Compound & Space group & Case & Functional & Result \\
\hline
tetragonal Ta & P4$_2$/mnm, tetragonal & substitutional Mn atom (Mn$_\text{Ta}$), most stable of the symmetry-inequivalent sites & RPBE on r²SCAN geometries & magnetic moment of Mn 1.98 μB \\
hexagonal molybdenum phosphide MoP & P-6m2, hexagonal & vacancy-mediated Mn diffusion, occupying the Mo lattice site, associated with a missing Mo atom & PBEsol on r²SCAN geometries & magnetic moment of Mn (at the transition state) 1.36 μB \\
hexagonal titanium aluminum nitride Ti$_2$AlN & P6$_3$/mmc, hexagonal & Mn$_\text{i}$ migration & DFT-r2SCAN & magnetic moment of Mn (in the lowest state) 2.71 μB; relaxation volume (in the lowest state) 11.2 Å³; shortest Mn-Al distance (in the lowest state) 2.25 Å; shortest Mn-Ti distance (in the lowest state) 2.56 Å \\